Computed values

Cs3Rb3BaI8 [R-3m] by r²SCAN+rVV10 -> nearest neighbours (Ba–I) 3.45 Å, nearest neighbours (Rb–I) 3.66 Å, nearest neighbours (Cs–I) 3.82 Å
CsCl-type PuTe by r²SCAN+rVV10 -> nearest neighbours (Pu–Te) 3.30 Å
FePtO2 [No. 166] by r²SCAN+U -> nearest neighbours (Fe–O) 2.01 Å, nearest neighbours (Pt–O) 2.01 Å
NiAu2Sb6 [No. 162] by r²SCAN+rVV10 -> nearest neighbours (Ni–Sb) 2.60 Å, nearest neighbours (Au–Sb) 2.77 Å
BaEuMnS3 [No. 63] by r²SCAN+rVV10 -> nearest neighbours (Mn–S) 2.36 Å, nearest neighbours (Eu–S) 2.86 Å, nearest neighbours (Ba–S) 3.19 Å
CsLiHgF4 [No. 11] by r2SCAN -> nearest neighbours (Li–F) 1.80 Å, nearest neighbours (Hg–F) 2.22 Å, nearest neighbours (Cs–F) 2.79 Å
NaSrAcCl6 [P42nm] by r²SCAN+rVV10 -> nearest neighbours (Na–Cl) 2.80 Å, nearest neighbours (Sr–Cl) 2.86 Å, nearest neighbours (Ac–Cl) 2.88 Å
La8RuPd2C [No. 10] by r2SCAN -> nearest neighbours (La–C) 2.63 Å, nearest neighbours (La–Ru) 2.84 Å, nearest neighbours (La–Pd) 2.90 Å
SrTcO4I [C2/m] by r²SCAN+rVV10 -> nearest neighbours (Tc–O) 1.71 Å, nearest neighbours (Sr–O) 2.48 Å, nearest neighbours (Sr–I) 3.23 Å
Fr2NaPbF6 [No. 225] by r2SCAN -> nearest neighbours (Pb–F) 2.26 Å, nearest neighbours (Na–F) 2.35 Å, nearest neighbours (Fr–F) 3.26 Å
WTeCl9 [No. 2] by r²SCAN+U+rVV10 -> nearest neighbours (W–Cl) 2.26 Å, nearest neighbours (Te–Cl) 2.31 Å
Li4TcO4 [No. 2] by r2SCAN -> nearest neighbours (Li–O) 1.88 Å, nearest neighbours (Tc–O) 1.99 Å
Ca6Pd5Cu [No. 71] by r2SCAN -> nearest neighbours (Ca–Pd) 3.02 Å, nearest neighbours (Ca–Cu) 3.05 Å
Ni4AuN [No. 15] by r2SCAN -> nearest neighbours (Ni–N) 1.84 Å, nearest neighbours (Ni–Au) 2.57 Å
Cs2RbSnSb2 [No. 72] by r²SCAN+rVV10 -> nearest neighbours (Sn–Sb) 3.01 Å, nearest neighbours (Rb–Sb) 3.61 Å, nearest neighbours (Cs–Sb) 3.82 Å
LiTl4F5 [No. 87] by r2SCAN -> nearest neighbours (Li–F) 1.95 Å, nearest neighbours (Tl–F) 2.54 Å
CaTeF6 [Fm-3m] by r2SCAN -> nearest neighbours (Te–F) 2.08 Å, nearest neighbours (Ca–F) 2.25 Å
CsNiP3O9 [No. 146] by r²SCAN+U -> nearest neighbours (P–O) 1.48 Å, nearest neighbours (Ni–O) 2.05 Å, nearest neighbours (Cs–O) 3.03 Å
CaPdSn [No. 62] by r2SCAN -> nearest neighbours (Pd–Sn) 2.72 Å, nearest neighbours (Ca–Pd) 3.08 Å
Rb2SnCl6 [No. 225] by r²SCAN+rVV10 -> nearest neighbours (Sn–Cl) 2.44 Å, nearest neighbours (Rb–Cl) 3.54 Å
ZrTi2Ni3PdAs4 [No. 6] by r2SCAN -> nearest neighbours (Ni–As) 2.32 Å, nearest neighbours (Pd–As) 2.47 Å, nearest neighbours (Ti–As) 2.48 Å, nearest neighbours (Zr–As) 2.67 Å
Pr7Pt3 [No. 186] by r2SCAN -> nearest neighbours (Pr–Pt) 2.93 Å
KCuPuBr5 [No. 15] by r²SCAN+U -> nearest neighbours (Cu–Br) 2.43 Å, nearest neighbours (Pu–Br) 2.88 Å, nearest neighbours (K–Br) 3.28 Å
Zr2InGa [No. 123] by r2SCAN -> nearest neighbours (Zr–Ga) 2.92 Å, nearest neighbours (In–In) 3.08 Å